{"compound": "NbAg3", "space_group": "P4/nmm", "system": "-0.5% uniaxial strain along [001]", "method": "PET-OMat-S (machine-learned potential)", "average volume per atom [A^3/atom]": 17.9}
{"compound": "NbTi2O6", "space_group": "P-31m, no. 162", "method": "WC", "remark": "doubtful: it includes the strain energy of another functional's geometry", "E_form [eV per atom]": -3.02}
{"compound": "ScInGaAlSe6", "space_group": "R3, no. 146", "method": "r2SCAN meta-GGA", "remark": "without LO-TO splitting", "highest optical phonon frequency at Γ [cm^-1]": 325}
{"compound": "CoCd2", "space_group": "Fddd, no. 70", "method": "vdW-DF2", "magnetic moment per atom [Bohr magnetons per atom]": 0.34}